The dilute limit of Ta doping in hcp hafnium metal was studied in r2SCAN, where its E$_{sol}$(Ta_Hf) equals 0.62 eV, its E$_{sol}$(Ta_Hf) at the solubility limit equals 0.62 eV and its volume change per Ta atom substituting for Hf equals -4.5 Å^3. Within r2SCAN, the (102) surface of MgGa2GeN4 [I-42m] is found to have an E$_{vac}$ − E$_{VBM}$ of 5.26 eV. CaSnCl$_4$ [C2/m, #12] was studied in HSE06+D3, where its calculated E$_{gap}$ equals 3.76 eV. A (111)-oriented surface of iron sesquioxide [Ia$\bar{3}$, #206] was studied in r²SCAN+U (remark: with the H2O split), where its E$_{ads}$(H$_2$O) on a metal or metalloid ion equals -1.19 eV and its E$_{ads}$(H$_2$O) − E$_{ads}$(NH$_3$) on a metal or metalloid ion equals -0.21 eV. Within r2SCAN, the Ne interstitial in gadolinium disilicate [P2$_1$/c, #14] is found to have an E$_b$ of one added Ne atom of -2.15 eV, a ΔV on adding one Ne atom of 13.3 Å^3 and a change in total cell magnetisation on addition of one neon atom of 0.00 Bohr magnetons. AgHg$_2$InTe$_4$ [I$\bar{4}$2m, #121] was studied in r²SCAN+rVV10, where its formation energy per atom equals -0.24 eV/atom. Within r2SCAN, a (001)-oriented surface of Na$_3$Sn$_4$S$_8$ [C2/m, #12] is found to have a r2SCAN-calculated energy of nondissociative adsorption of H$_2$O of -0.55 eV. LiZn14Ge16SbO48 [R3] (no spin) was studied in r²SCANh, where its volume per atom equals 9.9 Å3/atom.